First-principles data

formula, space group, functional, result
NbNi2Ir, Cmcm, r²SCAN, principal component of the electric field gradient at the niobium site -2.84 ×10²¹ V/m²; EFG asymmetry (Nb) 0.06; absolute value of eQV_zz/h at the niobium nucleus 22.0 MHz; highest NQR transition frequency for Nb 3.66 MHz; principal component of the electric field gradient at the nickel site -1.34 ×10²¹ V/m²; EFG asymmetry (Ni) 0.98
rhombohedral IrCaF6, #148, r²SCAN, principal component of the electric field gradient at the calcium site -0.69 ×10²¹ V/m²; EFG asymmetry (Ca) 0.00; absolute value of eQV_zz/h at the calcium nucleus 0.679 MHz; highest NQR transition frequency for Ca 0.145 MHz; principal component of the electric field gradient at the fluorine site 16.8 ×10²¹ V/m²; EFG asymmetry (F) 0.19
orthorhombic Au6AgCu5, #71, r²SCAN, principal component of the electric field gradient at the silver site -2.37 ×10²¹ V/m²; EFG asymmetry (Ag) 0.11
CdInO(AsO4), C2/c, r²SCAN, principal component of the electric field gradient at the cadmium site -19.9 ×10²¹ V/m²; EFG asymmetry (Cd) 0.68; principal component of the electric field gradient at the indium site -22.7 ×10²¹ V/m²; EFG asymmetry (In) 0.12; absolute value of eQV_zz/h at the indium nucleus 424 MHz; highest NQR transition frequency for In 70.6 MHz
monoclinic CoCe8S17, #12, r²SCAN, principal component of the electric field gradient at the cobalt site -2.35 ×10²¹ V/m²; EFG asymmetry (Co) 0.15; absolute value of eQV_zz/h at the cobalt nucleus 23.8 MHz; highest NQR transition frequency for Co 5.10 MHz
rhombohedral Ti4InSe8, #166, r2SCAN+rVV10, principal component of the electric field gradient at the indium site -3.24 ×10²¹ V/m²; EFG asymmetry (In) 0.00; absolute value of eQV_zz/h at the indium nucleus 60.5 MHz; highest NQR transition frequency for In 10.1 MHz
tetragonal TaTiFeO6, #102, r2SCAN+U, principal component of the electric field gradient at the iron site -1.50 ×10²¹ V/m²; EFG asymmetry (Fe) 0.74; principal component of the electric field gradient at the titanium site -1.54 ×10²¹ V/m²; EFG asymmetry (Ti) 0.92; absolute value of eQV_zz/h at the titanium nucleus 9.21 MHz; highest NQR transition frequency for Ti 1.79 MHz
Ca2Pt4P3, I-4m2, r²SCAN, principal component of the electric field gradient at the calcium site 0.49 ×10²¹ V/m²; EFG asymmetry (Ca) 0.81; absolute value of eQV_zz/h at the calcium nucleus 0.483 MHz; highest NQR transition frequency for Ca 0.096 MHz
monoclinic NiAgS4, #13, r²SCAN, principal component of the electric field gradient at the silver site -6.99 ×10²¹ V/m²; EFG asymmetry (Ag) 0.54; principal component of the electric field gradient at the nickel site -7.11 ×10²¹ V/m²; EFG asymmetry (Ni) 0.31; absolute value of eQV_zz/h at the nickel nucleus 27.8 MHz; highest NQR transition frequency for Ni 14.1 MHz
monoclinic UAgTl2Br8, #10, r2SCAN+U, principal component of the electric field gradient at the thallium site 12.7 ×10²¹ V/m²; EFG asymmetry (Tl) 0.12; principal component of the electric field gradient at the silver site -14.8 ×10²¹ V/m²; EFG asymmetry (Ag) 0.15
tetragonal Pt4Pd5Sc4, #87, r²SCAN, principal component of the electric field gradient at the scandium site -1.78 ×10²¹ V/m²; EFG asymmetry (Sc) 0.26; absolute value of eQV_zz/h at the scandium nucleus 9.45 MHz; highest NQR transition frequency for Sc 2.01 MHz
hexagonal In3Tm5, #193, r²SCAN, principal component of the electric field gradient at the indium site 15.6 ×10²¹ V/m²; EFG asymmetry (In) 0.28; absolute value of eQV_zz/h at the indium nucleus 291 MHz; highest NQR transition frequency for In 48.2 MHz
tetragonal Rh5La2Sb2, #123, r²SCAN, principal component of the electric field gradient at the antimony site 20.9 ×10²¹ V/m²; EFG asymmetry (Sb) 0.00; absolute value of eQV_zz/h at the antimony nucleus 275 MHz; highest NQR transition frequency for Sb 82.4 MHz
orthorhombic SnZn2Ca3, #65, r²SCAN, principal component of the electric field gradient at the zinc site -1.90 ×10²¹ V/m²; EFG asymmetry (Zn) 0.17; absolute value of eQV_zz/h at the zinc nucleus 5.61 MHz; highest NQR transition frequency for Zn 1.67 MHz; principal component of the electric field gradient at the tin site 7.53 ×10²¹ V/m²; EFG asymmetry (Sn) 0.48
MgTiCo2, P4/mmm, r²SCAN, principal component of the electric field gradient at the magnesium site -0.16 ×10²¹ V/m²; EFG asymmetry (Mg) 0.00; absolute value of eQV_zz/h at the magnesium nucleus 0.769 MHz; highest NQR transition frequency for Mg 0.231 MHz; principal component of the electric field gradient at the titanium site 2.86 ×10²¹ V/m²; EFG asymmetry (Ti) 0.00
monoclinic DyAg(C2O4)(SO4)·H2O, #12, r2SCAN+rVV10, principal component of the electric field gradient at the silver site 9.43 ×10²¹ V/m²; EFG asymmetry (Ag) 0.75; principal component of the electric field gradient at the sulfur site -1.60 ×10²¹ V/m²; EFG asymmetry (S) 0.15; absolute value of eQV_zz/h at the sulfur nucleus 2.68 MHz; highest NQR transition frequency for S 1.35 MHz
rhombohedral PtY8As3Se4, #166, r²SCAN, principal component of the electric field gradient at the arsenic site 1.26 ×10²¹ V/m²; EFG asymmetry (As) 0.05; absolute value of eQV_zz/h at the arsenic nucleus 9.48 MHz; highest NQR transition frequency for As 4.74 MHz
monoclinic NiCrY2Si2C, #8, r²SCAN, principal component of the electric field gradient at the chromium site -3.89 ×10²¹ V/m²; EFG asymmetry (Cr) 0.28; absolute value of eQV_zz/h at the chromium nucleus 14.1 MHz; highest NQR transition frequency for Cr 7.15 MHz; principal component of the electric field gradient at the nickel site 1.56 ×10²¹ V/m²; EFG asymmetry (Ni) 0.10
orthorhombic ReBaO4Cl, #31, r²SCAN, principal component of the electric field gradient at the barium site 4.91 ×10²¹ V/m²; EFG asymmetry (Ba) 0.65; absolute value of eQV_zz/h at the barium nucleus 28.0 MHz; highest NQR transition frequency for Ba 15.0 MHz; principal component of the electric field gradient at the rhenium site 15.7 ×10²¹ V/m²; EFG asymmetry (Re) 0.27
rhombohedral Zn2Co7Sc3, #166, r²SCAN, principal component of the electric field gradient at the zinc site -6.97 ×10²¹ V/m²; EFG asymmetry (Zn) 0.00; absolute value of eQV_zz/h at the zinc nucleus 20.6 MHz; highest NQR transition frequency for Zn 6.17 MHz
monoclinic WRb2Br6, #12, r2SCAN+U+rVV10, principal component of the electric field gradient at the rubidium site 0.52 ×10²¹ V/m²; EFG asymmetry (Rb) 0.09; absolute value of eQV_zz/h at the rubidium nucleus 1.69 MHz; highest NQR transition frequency for Rb 0.848 MHz; principal component of the electric field gradient at the tungsten site 29.1 ×10²¹ V/m²; EFG asymmetry (W) 0.39
monoclinic SnPu2Rb2Se6, #12, r2SCAN+rVV10, principal component of the electric field gradient at the rubidium site -4.71 ×10²¹ V/m²; EFG asymmetry (Rb) 0.08; absolute value of eQV_zz/h at the rubidium nucleus 15.2 MHz; highest NQR transition frequency for Rb 7.62 MHz; principal component of the electric field gradient at the tin site -3.47 ×10²¹ V/m²; EFG asymmetry (Sn) 0.60
Sc3RhGa3Sn2, P-62m, r²SCAN, principal component of the electric field gradient at the scandium site 0.96 ×10²¹ V/m²; EFG asymmetry (Sc) 0.78; absolute value of eQV_zz/h at the scandium nucleus 5.11 MHz; highest NQR transition frequency for Sc 1.02 MHz; principal component of the electric field gradient at the rhodium site 2.13 ×10²¹ V/m²; EFG asymmetry (Rh) 0.00
Hg3HfTe2F6, P-3m1, r2SCAN+rVV10, principal component of the electric field gradient at the fluorine site 2.77 ×10²¹ V/m²; EFG asymmetry (F) 0.45